First-principles data

| formula | space group | case | functional | remark | result |
|---|---|---|---|---|---|
| AgCd2AlTe4 | I-42m | at 4.5 GPa | PBEsol | doubtful | relative permittivity ε_r (electronic contribution, averaged over directions) 8.842; long-wavelength index of refraction (isotropic average) 2.974 |
| Ca2CdO3 (calcium cadmium oxide) | #164 | - | AK13 | - | relative permittivity ε_r (electronic contribution, averaged over directions) 3.788; long-wavelength index of refraction (isotropic average) 1.946; optical anisotropy Δn (n_e − n_o) -0.031 |